At the HSE06 level, the (O_i + Zr_Hf) complex in monoclinic HfO2 (No. 14) (charge -1, spin 1/2, about C1 symmetry, nucleus: O with 3 Hf at 2.05 to 2.10 Å, 4.44 Å from the atom with the most spin) (remark: this charge is never the stable one) shows a ¹⁷O Fermi contact term of -5.04 MHz, a ¹⁷O dipolar hyperfine coupling T (A∥ = a_iso + 2T) of -3.01 MHz, a ¹⁷O quadrupolar coupling constant C_Q of -0.85 MHz, an electric field gradient asymmetry parameter of 0.83, an integrated spin magnetization in the atom's Voronoi volume of 0.017 electrons and a PAW-sphere s spin population of the atom of 0.001 electrons.

According to ωB97M-V/SMD//B3LYP-D4, SiF3-H Si-H oxidation by H2O2 with HF, aqueous (3 extra waters included explicitly, relative to the preassociated etchant at 1 M, multistep oxidation path) (remark: this method missed its lab check; the change with temperature is unreliable) has a maximum Gibbs energy rise from the reactants or any minimum to a later transition state at 80 °C of 89.4 kJ/mol and a per-bond log10 TST rate (rate in s⁻¹) for 1 M preassociated etchant at T = 80 °C of -0.4.

At the PBEsol level, wurtzite GaN co-doped with Zn (8.33% of cation sites) and Hf (8.33% of cation sites) (ε = -2% (biaxial), (0001) film, Ga40Zn4Hf4N48 SQS supercell, collective wurtzite-to-wurtzite inversion via the layered-hexagonal geometry) (remark: not checked against measurements) shows a switching barrier E_b of 529.1 meV per formula unit, a ΔE between final and initial polarization states, E_final − E_initial, with dopants kept on their original sites of 2.2 meV per formula unit and a switched charge density along c divided by two (P_s) of 136.5 μC cm⁻².

According to rev-vdW-DF2, a bilayer of WSSe (Se-W-S from the bottom) on WSSe (S-W-Se from the bottom) in AbA AbA stacking (out-of-plane pressure of 8 GPa, stacking labeled bottom to top, anions in uppercase) (remark: not checked against measurements; sensitive to the choice of valence shells) has a stacking energy (enthalpy) relative to AbA BcB of 312.98 meV per unit cell and an interlayer gap Δz between the interfacial atomic planes of 3.267 Å.

According to transition-state theory on PBEsol with r2SCAN+rVV10's prefactor, a ruthenium adatom on molybdenum (211) (remark: the same calculation in r2SCAN+rVV10 missed its lab check on barriers; the prefactor is assumed, and may be tenfold off) has an adatom-surface atom exchange rate per path at 25 °C of 2.8e-11 s⁻¹, an adatom-surface atom exchange rate per path at 100 °C of 1.1e-06 s⁻¹, an adatom-surface atom exchange rate per path at 250 °C of 0.21 s⁻¹ and an adatom-surface atom exchange rate per path at 400 °C of 180 s⁻¹.

At the optB88-vdW//rev-vdW-DF2 level, Ta(CH3)3Cl2/Al3Ta(110) (Al termination, CH3 precoverage 7.2 nm⁻²) (supercell area of 1.4 nm²) (remark: the same calculation in rev-vdW-DF2 missed its lab check on clean surfaces; the layer has a lower arrangement that the search missed; it binds differently on the clean surface) shows a shift in adsorption energy vs. the clean surface (positive if weaker) of 0.17 eV.

At the rev-vdW-DF2 level, the band of the symmetric C-H stretch of CH3 bonded to N (one mode per cell) at the reacting site after the step O-HfCl3* + MeNH2 → O-HfCl2(NHMe)* + HCl (earlier: HfCl4 binds at O-H and loses Cl as HCl) on α-cristobalite SiO2(101) surface with 4.9 single silanol groups per nm² (1.6 nm² surface cell) (remark: such values missed their lab check in r2SCAN+rVV10; the product may have lower forms) shows a harmonic normal-mode frequency of 2923 1/cm.

According to r2SCAN+rVV10, an O vacancy near the o-HfO2(100)/a-SiO2 interface (0.3 Å into the orthorhombic HfO2 from interface 1, total charge 0, reaction: the O vacancy + H2 → 2 H on its cations) (remark: one path at one site in one model; the bonds that change differ from those named; not checked against measurements) has a ΔE‡ (forward) of 1.33 eV, an E_a,rev of 1.83 eV and a reaction energy of -0.50 eV.

At the r2SCAN+rVV10//rev-vdW-DF2 level, H2(ads) on (Al,Rh)-terminated RhAl(110) with CH3(ads) already present at 8.9 nm⁻² (supercell area of 1.01 nm²) (remark: the same calculation in rev-vdW-DF2 missed its lab check on clean surfaces; it may split as it lands; it binds differently on the clean surface) shows a shift in adsorption energy vs. the clean surface (positive if weaker) of 0.66 eV.

According to harmonic transition-state theory on RPBE//rev-vdW-DF2, HCHO* → CH2* + O* on Ir(111) precovered with 7.8 Cl/nm² (supercell area of 1.03 nm²) (remark: the layer rearranges into a higher form than its reference, and a lower one may exist; the barrier may be too high, as the path starts above the reactants' lowest state; the search may have missed a lower arrangement of the layer; a lower path, on which other bonds change too, may exist) has a lg(k_rev/s⁻¹) at 300 °C, site-normalised, unit coverages of 0.5.

According to PBEsol ΔSCF on r2SCAN+rVV10 geometries, a Ga atom (bonded to 3 Cl, and to O of the surface) of intact adsorbed GaCl3 on Ru(0001) surface with a 1/4 ML p(2×2) oxygen adlayer in hcp hollow sites (surface coverage 0.99 nm⁻²) (remark: its lab check passed, but had no case like this; its calibration, in a metal, may not carry over; at best metastable, as a reacted form is lower) has a Ga 2p3/2 binding energy (referenced to the Fermi level, calibrated to one measured line) of 1117.66 eV.

At the r2SCAN level, N on O's site next to a vacancy of Al in θ-Al2O3 (C2/m) (charge +4, at a 3-fold site of O, Cs symmetry, local vibrational mode: the 2nd highest of 3) (remark: its lab check passed, but had no case like this; the structure may be metastable in r2SCAN) shows a mode frequency (harmonic) of 1427 1/cm, a vibrational wavenumber in the harmonic approximation using a cell with 100 sites and a single k point of 1419 1/cm and a ν̃_harm (¹⁴N → ¹⁵N at the defect's N) of 1393 1/cm.